{"compound": "Co2AgSn4", "space_group": "R-3m", "system": "(10-11) surface, 10.7 Å film", "method": "DFT (LDA)", "workfunction [eV]": 4.6}
{"compound": "(0 1 0) orthorhombic CaLa2Zn surface", "space_group": "Immm", "system": "10.8-Å-thick slab", "method": "DFT-r2SCAN", "density of states N(E) averaged over approximately E_F ± 0.2 eV [states/eV per atom]": 1.110}
{"compound": "tetragonal Be12Mo", "space_group": "I4/mmm", "system": "neutral Mo vacancy, 52-atom supercell, Mo-rich conditions", "method": "OFR2", "remark": "doubtful: it includes the strain energy of another functional's geometry", "energy of formation [eV]": 3.3}
{"compound": "Cl6CrTi", "system": "nanosheet", "method": "SOGGA", "electron affinity [eV]": 4.9}